Computed values

1. Mg substituting for Al at the Σ5 (310)[001] symmetric tilt grain boundary in CsCl-type RhAl, most stable site, one solute atom per 0.84 nm²: r²SCAN shortest Mg-Rh distance from the solute 2.76 Å, shortest Mg-Al distance from the solute 2.99 Å, magnesium solute atomic volume from Voronoi analysis 16.3 Å3